Compound & Symmetry & Case & Method & Remark & Result \\
\hline
rhombohedral Ga$_4$AlPAs$_4$ & R3m & +1% biaxial strain parallel to (0001) & GGA-PBEsol & - & volume per atom 22.5 Å³ per atom \\
rhombohedral Pb$_3$MgSe$_4$ & R$\bar{3}$m & - & GGA-PBE & - & conduction-band effective mass 0.23 mₑ \\
tetragonal TiRhCu$_2$Al$_8$ & P422 & - & SevenNet-0 (machine-learned potential) & doubtful: it relaxed to a cell whose proportions differ from the given one's by over 8% & Hill shear modulus 10.86 GPa; Young's modulus (Voigt–Reuss–Hill average) 31.46 GPa; elastic modulus C$_{11}$ 130.7 GPa; elastic modulus C$_{12}$ 120.6 GPa; elastic modulus C$_{13}$ 93.34 GPa; elastic modulus C$_{33}$ 96.77 GPa \\
orthorhombic Al$_2$SbAs & Pmn2$_1$ & - & DFT-LDA & - & conduction-band effective mass 0.34 mₑ \\
cubic TiNbRu$_2$ & Fm$\bar{3}$m & 5 GPa & SevenNet-0 (machine-learned potential) & without LO-TO splitting & highest Γ-point phonon frequency 180 cm^-1 \\
monoclinic GaAlS$_3$ & Cm & - & PBE+D3 & doubtful & harmonic mean of the directional hole effective masses 1.082 mₑ \\
tetragonal Cs$_2$RbI$_3$ & I4/mmm & uniaxial strain ∥ [001]: +1.5% & GGA-PBE & - & energy relative to the unstrained structure 0.735 meV per atom; longitudinal stress in uniaxial tension (+) or compression (−) 0.257 GPa \\
B2 TiRu & Pm$\bar{3}$m & - & GGA-PBE & - & D(E) averaged from about 0.2 eV below to about 0.2 eV above E$_F$ 0.274 states/eV per atom; ⟨v$_F$⟩ 6.340 10⁵ m/s; Hill shear modulus 107.9 GPa; Young's modulus (Voigt–Reuss–Hill average) 277.8 GPa; elastic modulus C$_{11}$ 416.4 GPa; elastic modulus C$_{12}$ 117.6 GPa \\